PBEsol ΔSCF on r²SCAN+rVV10 geometries predicts that a surface Zr atom (bonded to 6 O, and to I of the adsorbate; 1.8 Å below the adsorbate-free surface's top heavy atom; one of 2 alike) beside reacted SiH2I2 (split into SiH2 (on O and Zr), I (on Zr) and I (with no bond to the surface)) on (-111)-oriented monoclinic ZrO2 after surface hydroxylation (4.5 × 10¹⁴ OH/cm² in bridging sites) (at a coverage of 0.75/nm²) (remark: its lab check passed, but had no case like this; other products may be lower; less sure for a transition metal in a compound) has a ΔE_B(Zr 3d5/2) relative to the substrate line of 0.16 eV. HSE06 ΔSCF on r²SCAN+rVV10 geometries gives a Zr atom (in Cl3Zr; bonded to 3 Cl, and to 2 O of the surface) of the adsorbed product of the step O-H* + ZrCl4 → O-ZrCl3* + HCl on (0001)-oriented wurtzite-phase ZnO, surface-hydroxylated to 5.6 bridging OH groups/nm² (at a coverage of 0.92/nm²) (remark: not checked against measurements; the slab has an unscreened polarization field; the product may have lower forms; less sure, as electrons probably drifted into a level that the hole pulls down; less sure for a transition metal in a compound) a Zr 3d5/2 BE shift from Zr with 4 bonded Cl neighbors in ZrCl4 vapor of -4.60 eV. HSE06 ΔSCF on r²SCAN+rVV10 geometries predicts that a Zr atom (bonded to 4 Cl, and to 2 N of the surface) of intact adsorbed ZrCl4 on amorphous Si3N4 bearing 4.3 NH2 groups and 4.3 NH groups per square nanometer (at a coverage of 0.86/nm²) (remark: not checked against measurements; one small patch, and a learned potential made the glass; the surface is metastable, as it has a lower form; less sure, as electrons probably drifted into a level that the hole pulls down; less sure for a transition metal in a compound) has a Zr 3d5/2 BE shift from Zr with 4 bonded Cl neighbors in ZrCl4 vapor of -3.07 eV. HSE06 ΔSCF on r²SCAN+rVV10 geometries predicts that a Zr atom (in C12H34N4Zr; bonded to 4 N, and to O of the surface) of reacted Zr(NEtMe)4 (turned into C12H34N4Zr (with H2 from the slab, on O)) on amorphous SiO2 surface at a coverage of 4.1 OH per nm² (at a coverage of 0.69/nm²) (remark: not checked against measurements; one small patch, and a learned potential made the glass; the surface is metastable, as it has a lower form; other products may be lower; less sure for a transition metal in a compound) has a core-level Zr 3d5/2 binding-energy shift (relative to Zr bonded to 4 N in gaseous Zr(NEtMe)4) of 1.90 eV. PBEsol ΔSCF on r²SCAN+rVV10 geometries gives a Zr atom (in C8H25N4Zr; bonded to 4 N, and to 2 O of the surface) of reacted Zr(NMe2)4 (turned into C8H25N4Zr (with H from the slab, on Hf and O)) on amorphous HfO2 surface at a coverage of 6.7 OH per nm² (at a coverage of 0.84/nm²) (remark: not checked against measurements; one small patch, and a learned potential made the glass; other products may be lower; less sure for a transition metal in a compound) a core-level Zr 3d5/2 binding-energy shift (relative to Zr bonded to 4 N in gaseous Zr(NMe2)4) of 0.51 eV. r²SCAN ΔSCF on r²SCAN+rVV10 geometries predicts that a Zr atom (bonded to 4 Br, and to 3 Cu of the surface) of intact adsorbed ZrBr4 on pristine copper (111) substrate (at a coverage of 1.14/nm²) (remark: not checked against measurements; less sure for a transition metal in a compound) has a ΔE_B(Zr 3d5/2) relative to Zr bound to 4 Br in ZrBr4(g), with the adsorbate-free work function φ added to the Fermi-referenced E_B of -3.49 eV, a zirconium 3d5/2 chemical shift (initial-state part, relative to zirconium bonded to 4 Br in ZrBr4 vapour, after adding the work function of the surface without adsorbates) of -0.43 eV and a Zr 3d5/2 binding-energy shift due to final-state effects, relative to zirconium bonded to 4 bromine atoms in gaseous ZrBr4, after adding the work function of the surface without adsorbates of -3.06 eV. HSE06 ΔSCF on r²SCAN+rVV10 geometries gives a Zr atom (bonded to 3 N and 5 C, and to Si of the surface) of intact adsorbed ZrCp(NMe2)3 on bare Si(100), with buckled dimers (p(2×2)) (coverage 0.85 per nm²) (remark: not checked against measurements; partly dissociated, with a bond stretched by over 18%; less sure, as electrons probably drifted into a level that the hole pulls down; less sure for a transition metal in a compound) a core-level Zr 3d5/2 binding-energy shift (relative to Zr bonded to 3 N and 5 C in gaseous ZrCp(NMe2)3) of 0.86 eV. RPBE ΔSCF on r²SCAN+rVV10 geometries predicts that a Zr atom (bonded to 2 Cl and 10 C) of gaseous dichlorobis(cyclopentadienyl)zirconium (ZrCp2Cl2) (gas phase, single molecule) (remark: its lab check passed, but lacked some of these elements; less sure for a transition metal in a compound) has a Zr 3d5/2 BE shift from Zr with 4 bonded Cl neighbors in ZrCl4 vapor of -2.11 eV.